{"compound": "nitrogen diffusion from below toward the Mo(110) surface", "system": "1.8 N/nm², most stable site at 2.15–4.3 Å depth → most stable site at depth ≤ 2.15 Å", "method": "RPBE on rescaled rev-vdW-DF2 geometries", "overall classical barrier height (ZPE excluded) [eV]": 1.06}